Crystal, Space group, Method, Remark, Mixing energy relative to WSTe and NbSTe in the R3m structure [meV per atom]
NbWS2Te2, "Pm, No. 6", r2SCAN+D3(BJ)-ATM, doubtful: it includes the strain energy of another functional's geometry, 2.507